Simulation summary

When an O atom (in a molecule with no bond to the surface; bonded to C and Si; accepting 2 H bonds from O) of intact adsorbed SiMe3(OMe) on hydroxylated α-Al$_2$O$_3$(0001) surface with 15.3 bridging OH groups per nm² (coverage = 0.73/nm2) is calculated with HSE06 ΔSCF on r2SCAN+rVV10 geometries (remark: not checked against measurements), the core-level O 1s binding-energy shift (relative to O bonded to C and Si in gaseous SiMe3(OMe)) is -0.59 eV. When a single H adatom on Mo(100) is calculated with RPBE (remark: not checked against measurements), the adatom binding energy relative to the free atom (negative = bound) is -2.928 eV. When B on the Al site complexed with B on the Al site in wurtzite AlN (P6$_3$mc, No. 186) (charge -1, spin 1/2, about C1 symmetry, nucleus: Al with 4 N at 1.89 to 1.92 Å, 3.1 Å from the atom with the most spin) is calculated with PBEsol on HSE06 geometries (remark: this charge is never the stable one; the isotropic part lacks core polarization), the isotropic component of the aluminum-27 hyperfine interaction is 29.3 MHz and the ²⁷Al anisotropic hyperfine constant b (A∥ = a + 2b) is 1.54 MHz. When As on the N site complexed with the N self-interstitial in α-GaN (M$_{tot}$ = 0 μ_B at q = +1, M$_{tot}$ = 1 μ_B at q = 0, metastable state at q = +1) is calculated with DD-r2SCAN + one-dimensional multiphonon theory with HSE06 coupling (remark: the pair isn't bound at some charges; other routes probably dominate; such values missed their lab check badly, and real capture can be far faster), the hole capture cross-section σ$_p$ at 300 K via direct multiphonon emission, defect charge q = 0 before capture is 1.8e-21 cm². We ran rev-vdW-DF2//r2SCAN+rVV10 on the reaction NH* → N* + H* (decomposition of an adsorbed fragment; the group's H moves to a surface Ge atom that is two bonds from its site) bridging the two atoms of one dimer (Si and Si) on otherwise clean Si0.5Ge0.5(001)-2×1, strained to the lattice of Si (−2.0%) (2.36 nm² cell) (remark: r2SCAN+rVV10 missed its lab check on barriers; one random arrangement of the alloy) and found that its activation energy E$_a$ is 1.76 eV and its activation energy for the back reaction is 1.54 eV. We ran HISS on interstitial F next to interstitial F in InGaZnO4 (P2/m) (with its cations ordered, net spin 0 μB at charge 0 and 1 μB at charge -1, in a metastable form at charge 0) (remark: a lower electronic state was found; it has rearranged away from the named sites; one charge is never the lowest (negative U); one vibration describes it poorly; such barriers missed their lab check, and real ones can be far lower) and found that its classical barrier for electron capture at charge state 0 (configuration-coordinate diagram) is 1.86 eV and its classical hole trapping barrier from configuration-coordinate potential energy curves, defect charge -1 before capture is 0.80 eV. When B-doped InGaZnO$_4$ (R3m, 6.25% of Zn sites, 7.7×10²⁰ cm⁻³) (crystalline, separate Ga and Zn layers, periodic dopants (q = 0, site sym. m), undoped r2SCAN cell, w/o SOC) is calculated with r²SCAN (remark: not checked against measurements; another form is close in energy, and other methods may prefer it), the band velocity at the Fermi surface normalized to the undoped band's (corrected for the dopant array's band folding) is 0.99, the Bloch character of the unfolded band at the Fermi energy is 97 %, the B band character at E$_F$ is 0.2 % and the fraction of the band on the replaced host atom prior to doping, at the Fermi surface is 0.5 %. When Mg/Ti co-substituted wurtzite Al$_{0.67}$Sc$_{0.33}$N with cation-site fractions of 4.17% Mg and 4.17% Ti (unstressed, one Al$_{28}$Sc$_{16}$Ti$_2$Mg$_2$N$_{48}$ SQS, uniform polarity inversion across the flat-layer hexagonal state) is calculated with r²SCAN (remark: the same calculation in r2SCAN+rVV10 missed its lab check; real films switch at far lower fields), the intrinsic switching field from the maximum slope of the energy path, forward is 10.2 MV/cm and the theoretical intrinsic coercivity from the steepest slope of the polarization-reversal path, backward is 9.6 MV/cm. We ran PBEsol on rescaled r2SCAN geometries on interstitial F diffusion in Re (P6$_3$/mmc, No. 194) (remark: not checked against measurements; reaching this path from the most stable site may cost more) and found that its 3D migration energy barrier E$_m$ without zero-point correction is 1.52 eV and its migration energy E$_m$ for three-dimensional diffusion including r2SCAN ZPE is 1.49 eV. When the reaction CuCl* + Al* → AlCl* + Cu* on Al/Cu-terminated θ-CuAl2(101) is calculated with rev-vdW-DF2 (remark: this method puts whole depositions too far uphill), the energy of reaction with all species adsorbed separately is -0.14 eV. We ran r²SCAN on an O atom (bonded to 2 Ga and 1 Zn; 3.05 Å from the defect) at an O vacancy holding two H (charge +2; as one H on metal and a hydroxyl; the missing O was bonded to 1 In, 2 Ga and 1 Zn; nearest metals Ga at 1.8 Å, Ga at 2.3 Å, In at 2.4 Å, Zn at 2.8 Å and Ga at 3.4 Å) in amorphous In-Ga-Zn oxide (In:Ga:Zn = 2:3:1) (remark: such values missed their lab check; a learned potential made the glass; the sign means little, as η is near 1) and found that its ¹⁷O QCC (C_Q) is 4.12 MHz and its asymmetry parameter η of the electric field gradient tensor is 0.90. When the aqueous cleavage of the Si-C bond of SiF3-CH2SiH3 (a cluster model of SiC or SiCO) by OH⁻ with N(CH3)4⁺ (3 further explicit waters, etchant at 1 mol/L, its parts already together, associative path) is calculated with ωB97M-V/SMD//B3LYP-D4 (remark: this method missed its lab check), the effective activation Gibbs energy at 25 °C (maximum rise above the lowest preceding minimum, reactants included) is 140.5 kJ/mol and the decadic logarithm of the Eyring–Polanyi rate per bond in s⁻¹ at 25 °C with the pre-formed etchant complex at 1 mol dm⁻³ is -11.8. When a surface Hf atom (bonded to 6 O, and to C of the adsorbate; 1.1 Å below the adsorbate-free surface's top heavy atom) beside intact adsorbed CO on hydroxylated monoclinic HfO2(001), with 7.6 bridging OH per nm² (coverage 0.95 per nm²) is calculated with PBEsol ΔSCF on r2SCAN+rVV10 geometries (remark: its lab check passed, but had no case like this; less sure for a transition metal in a compound), the ΔBE(Hf 4f7/2) vs. the substrate peak is 0.04 eV. When Mg on Si's site next to Ti on Si's site in 4H-SiC (P63mc) (4H polytype, charge -2, on the Si site with 4 C at 1.88 to 1.89 Å, atom: Ti with 4 C at 1.91 to 2.04 Å, part of the defect) is calculated with HSE06 ΔSCF on r2SCAN geometries (remark: such values missed their lab check, which had only other elements), the Ti 2p core-level shift with respect to Ti_Si in the 0 charge state is -1.13 eV. When Mo migration by the vacancy mechanism in Ni (Fm-3m) (path: the lowest for long-range travel, on Ni's site, paired with a vacancy of Ni) is calculated with GGA-PBEsol (remark: a rival form or path lies close; the same calculation in RPBE missed its lab check), the ΔP$_{min}$, lowest principal value of the transition-state elastic dipole tensor less the orientational average of the ground-state one (P > 0 for expansion) is -5.8 eV, the second-largest eigenvalue of the migration dipole tensor P$_{sad}$ − ⟨P$_{gs}$⟩, ground state averaged over its orientations, positive sign for dilation is -0.6 eV and the largest eigenvalue of ΔP$_{ij}$ = P$_{ij}$(saddle) − ⟨P$_{ij}$(ground state)⟩ averaged over orientations (positive for lattice expansion) is 5.2 eV. When a Ti interstitial in diamond cubic Si (charge 0, spin 1, about C3v symmetry, nucleus: Si with 4 Si at 2.33 to 2.41 Å and 1 Ti at 2.47 Å, 2.47 Å from the atom with the most spin, mean of 3 alike) is calculated with r2SCAN on HSE06 geometries (remark: the ground state is unsure), the spin density integrated over the atom's Voronoi cell is 0.035 electrons.